Relaxed structures from a DFT study of C on P's site next to interstitial H in InP (F-43m)

They can include metastable forms and reference structures, such as a clean host or a free molecule. Learned potentials proposed many of the starting structures, and made any amorphous part.

A periodic cell (CHIn128P127), relaxed in r2SCAN:
257
Lattice="-11.8135 11.8135 11.8135 11.8135 -11.8135 11.8135 11.8135 11.8135 -11.8135" pbc="T T T"
P 13.283 10.337 -10.338
P 10.334 10.34 -7.384
P 7.385 13.291 -7.383
In 8.857 8.863 -5.908
In 14.76 8.857 -5.907
In 5.908 11.814 -5.908
P 13.29 4.43 -4.431
P 19.195 4.429 -4.428
P 4.431 7.382 -4.429
P 10.335 7.385 -4.432
P 7.39 10.345 -4.427
P 13.286 10.338 -4.431
P 4.432 13.291 -4.428
In 5.904 2.954 -2.957
In 11.81 2.954 -2.956
In 8.858 5.909 -2.957
In 14.769 5.905 -2.956
In 5.906 8.866 -2.956
In 11.809 8.861 -2.953
In 2.953 11.817 -2.952
In 8.87 11.829 -2.955
In 5.907 14.769 -2.951
In 2.956 17.72 -2.947
P 7.38 1.478 -1.479
P 13.282 1.488 -1.469
P 4.426 4.431 -1.479
P 10.335 4.433 -1.479
P 16.245 4.43 -1.477
P 7.382 7.387 -1.479
P 13.294 7.387 -1.481
P 4.43 10.34 -1.476
P 10.337 10.344 -1.476
P 1.476 13.289 -1.47
P 7.384 13.292 -1.473
P 4.427 16.237 -1.468
P 1.475 19.196 -1.473
In 11.81 0.002 0.003
In 20.668 2.949 -0.003
In 2.943 2.96 -0.003
In 8.862 2.951 -0.006
In 14.769 2.954 0.003
In -0.005 5.908 0.005
In 5.905 5.908 -0.008
In 11.824 5.904 -0.011
In 2.947 8.866 -0.004
In 8.853 8.87 -0.004
In 0.002 11.81 0.011
In 5.905 11.818 0.005
In 2.955 14.756 0.016
In -0.005 17.722 0.005
P 7.38 -1.479 1.479
P 13.282 -1.469 1.488
P -1.479 1.478 1.478
P 4.415 1.459 1.459
P 10.333 1.48 1.48
P 16.247 1.471 1.472
P 1.476 4.435 1.485
P 7.383 4.43 1.473
P 13.292 4.433 1.479
P -1.458 7.39 1.5
P 4.428 7.385 1.468
P 10.354 7.398 1.459
P 1.48 10.333 1.488
P 7.378 10.337 1.485
P -1.478 13.291 1.478
P 4.423 13.271 1.5
P 1.473 16.242 1.479
P 7.382 16.241 1.478
P 4.428 19.195 1.478
In 20.668 -0.003 2.949
In 5.91 2.914 2.914
In 8.899 5.904 2.914
In -0.016 20.671 2.943
In 5.904 -2.957 2.955
In 11.81 -2.957 2.954
In 2.943 -0.004 2.96
In 8.862 -0.006 2.951
In 14.769 0.003 2.954
In 17.721 2.95 2.95
In -0.007 2.957 2.958
In 11.819 2.951 2.951
In -2.951 5.909 2.956
In 2.928 5.948 2.952
In 14.77 5.909 2.955
In 0.035 8.852 2.995
In 5.865 8.884 2.952
In 11.817 8.87 2.96
In -2.949 11.811 2.959
In 2.961 11.778 2.995
In 8.856 11.82 2.958
In 0.002 14.762 2.959
In 5.904 14.764 2.956
In 2.95 17.719 2.956
P 13.29 -4.432 4.43
P 19.195 -4.428 4.429
P 4.426 -1.479 4.431
P 10.335 -1.479 4.434
P 16.245 -1.477 4.43
P 1.476 1.485 4.435
P 7.383 1.473 4.431
P 13.292 1.478 4.434
P -1.475 4.436 4.436
P 4.393 4.392 4.392
P 10.34 4.43 4.43
P 16.244 4.429 4.429
P -4.43 7.386 4.432
P 7.421 7.42 4.392
P 13.292 7.387 4.431
P -1.472 10.335 4.436
P 10.328 10.337 4.435
P 1.478 13.285 4.436
P 7.377 13.288 4.436
P -1.478 16.244 4.428
P 4.427 16.243 4.432
P 1.468 19.2 4.424
P 1.529 7.41 4.497
P 4.403 10.284 4.497
In 6.201 5.612 5.612
In 8.858 -2.957 5.909
In 14.769 -2.956 5.905
In -0.005 0.005 5.908
In 5.905 -0.008 5.908
In 11.824 -0.011 5.904
In 8.899 2.914 5.904
In -2.951 2.956 5.909
In 2.928 2.951 5.948
In 14.77 2.955 5.909
In -5.905 5.906 5.906
In 0.018 5.906 5.906
In 11.821 5.908 5.908
In -2.947 8.856 5.912
In 8.862 8.885 5.948
In -5.906 11.814 5.905
In 0.016 11.797 5.915
In 5.907 11.795 5.906
In -2.95 14.763 5.906
In 2.957 14.76 5.913
In 8.857 14.764 5.909
In -5.906 17.719 5.905
In -0.001 17.719 5.905
In 3.068 8.745 6.121
H 4.906 6.907 6.908
P 4.431 -4.429 7.382
P 10.335 -4.432 7.385
P 7.382 -1.479 7.387
P 13.294 -1.482 7.387
P -1.458 1.499 7.39
P 4.428 1.468 7.385
P 10.354 1.459 7.398
P -4.43 4.432 7.386
P 7.421 4.392 7.42
P 13.292 4.431 7.387
P 1.529 4.497 7.41
P -1.466 7.386 7.386
P 10.345 7.385 7.385
P 16.242 7.382 7.382
P -4.431 10.337 7.382
P 1.486 10.327 7.394
P 7.316 10.284 7.41
P -1.472 13.285 7.38
P 4.427 13.279 7.386
P 10.314 13.271 7.39
P -4.429 16.242 7.382
C 4.265 7.548 7.549
In 3.068 6.121 8.745
In 5.692 8.745 8.745
In 8.857 -5.908 8.863
In 14.76 -5.907 8.857
In 5.906 -2.956 8.867
In 11.809 -2.953 8.862
In 2.947 -0.005 8.866
In 8.853 -0.004 8.87
In 0.035 2.994 8.853
In 5.865 2.951 8.885
In 11.817 2.96 8.87
In -2.947 5.912 8.856
In 8.862 5.948 8.885
In -5.905 8.858 8.858
In -0.001 8.875 8.875
In 11.817 8.866 8.866
In -8.862 11.817 8.86
In -2.954 11.816 8.857
In 2.938 11.814 8.875
In 8.819 11.778 8.853
In 5.901 14.76 8.856
P 13.283 -10.338 10.337
P 10.334 -7.384 10.34
P 7.39 -4.427 10.345
P 13.286 -4.431 10.338
P 4.43 -1.476 10.341
P 10.337 -1.476 10.344
P 1.48 1.488 10.333
P 7.378 1.485 10.337
P -1.472 4.435 10.335
P 10.328 4.435 10.337
P 4.403 4.497 10.284
P -4.431 7.382 10.337
P 1.486 7.394 10.328
P 7.316 7.41 10.284
P -7.388 10.332 10.332
P -1.488 10.344 10.345
P 4.419 10.327 10.328
P 10.325 10.333 10.333
P 7.378 13.285 10.335
In 5.908 -5.908 11.814
In 2.953 -2.952 11.817
In 8.87 -2.955 11.829
In 0.002 0.011 11.811
In 5.905 0.005 11.818
In -2.949 2.958 11.811
In 2.961 2.994 11.779
In 8.856 2.957 11.821
In -5.906 5.905 11.814
In 0.016 5.915 11.797
In 5.907 5.906 11.795
In -8.862 8.86 11.817
In -2.955 8.857 11.816
In 2.938 8.875 11.814
In 8.819 8.852 11.779
In -5.905 11.802 11.803
In 5.898 11.797 11.798
In 11.802 11.81 11.811
P 7.385 -7.383 13.291
P 4.432 -4.429 13.291
P 1.476 -1.47 13.289
P 7.384 -1.474 13.292
P -1.478 1.478 13.291
P 4.423 1.499 13.271
P 1.478 4.435 13.285
P 7.377 4.436 13.289
P -1.472 7.38 13.285
P 4.427 7.386 13.279
P 10.314 7.39 13.271
P 7.378 10.335 13.285
In 5.907 -2.951 14.769
In 2.955 0.016 14.756
In 0.002 2.958 14.762
In 5.904 2.955 14.764
In -2.95 5.906 14.764
In 2.957 5.912 14.76
In 8.857 5.909 14.764
In 5.901 8.856 14.76
P 4.427 -1.468 16.237
P 1.473 1.479 16.243
P 7.382 1.478 16.241
P -1.478 4.428 16.244
P 4.427 4.432 16.243
P -4.429 7.382 16.242
In 2.956 -2.947 17.72
In -0.005 0.005 17.722
In 2.95 2.956 17.719
In -5.906 5.905 17.719
In -0.001 5.905 17.719
P 1.475 -1.473 19.196
P 4.428 1.478 19.195
P 1.468 4.423 19.2
In -0.016 2.943 20.672
